DFT results

Pb3HgSe2Te2 (P3m1) was studied in PBEsol (remark: without LO-TO splitting), where its highest Γ-point phonon frequency equals 159 cm⁻¹.
Within r2SCAN, IrCoTa2Zr2Si4 (C222) (remark: doubtful) is found to have a Hill-averaged shear modulus GH of 47.13 GPa, a Hill Young's modulus EH of 129.8 GPa, a maximum zone-centre phonon frequency ω_max of the modelled cell of 522.3 cm⁻¹, a Hill-averaged Poisson ratio of 0.377, a polycrystalline longitudinal sound velocity of 5.062 km s⁻¹ and a transverse elastic wave velocity in the polycrystal of 2.251 km s⁻¹.
Within HSE06, SnPd2La2 (Immm) (remark: without LO-TO splitting) is found to have a highest Γ-point phonon frequency of 152 cm⁻¹.
Within HSE06+BSE, yttrium vanadate (Cmcm) is found to have a binding energy of the lowest zero-momentum exciton of 1.730 eV, an excitation energy of the lowest-lying bright excitonic state of 3.336 eV and a n(589 nm) with excitonic effects of 1.983. Experimentally, YVO4 (zircon type, I41/amd) has a refractive index of 1.98 (at 589 nm, synthetic).